LDA gives Au2CrO2 (space group P-3m1, No. 164) ((0001) in-plane biaxial strain of +1%, no out-of-plane cell relaxation) a spin polarisation near the Fermi level of 87.42 % and a largest spin moment on one atom of 2.522 μB. r²SCAN gives K2BiRuO6 (space group Fm-3m) a spin polarisation near the Fermi level of 86.61 %. BEEF-vdW predicts that FeIr7 (space group Fm-3m) (at 5 GPa) (remark: not the ground state) has a spin polarisation near the Fermi level of 14.72 % and a largest spin moment on one atom of 3.079 μB. GGA-PBEsol predicts that Mn2Ru4Al3In3 (space group I4/mmm) (on the lattice of Mn2Fe4Al3In3) (remark: doubtful: it relaxed to a cell whose proportions differ from the given one's by over 8%) has a spin polarisation near the Fermi level of -12.09 %. MS-PBEl predicts that FeSbV (space group P63/mmc, No. 194) (uniaxial [1-100] strain of +3%) (remark: doubtful) has a spin polarisation near the Fermi level of 16.85 % and a largest spin moment on one atom of 1.140 μB. rVV10 predicts that Cl2F2V (space group P2/c, No. 13) (external pressure of 3 GPa) has a spin polarisation near the Fermi level of 100 % and a largest spin moment on one atom of 0.864 μB. r²SCAN gives Au4PtRh4 (space group I4/mmm, No. 139) a spin polarisation near the Fermi level of -34.88 %, a highest zone-centre vibration of the computed cell of 184.3 cm⁻¹, a largest spin moment on one atom of 0.975 μB and an energy of mixing from Pt5Au4 and Rh5Au4 in the I4/mmm structure of -21.50 meV/atom. HSE06 gives BaNiBiO6 (space group P312) a spin polarisation near the Fermi level of -100 % and a largest spin moment on one atom of 0.180 μB.